First-principles data

MgBe5S2Te4 (No. 156), uniaxial [0001] strain of -3% / CHGNet 0.3.0+D3(BJ) (machine-learned potential) (remark: without LO-TO splitting) / highest phonon wavenumber at q = 0 (without LO–TO splitting) 655 1/cm
CaB2TiO6 (No. 167), at the lattice parameters of CaB2HfO6 / r²SCAN (remark: without LO-TO splitting) / highest phonon wavenumber at q = 0 (without LO–TO splitting) 1181 1/cm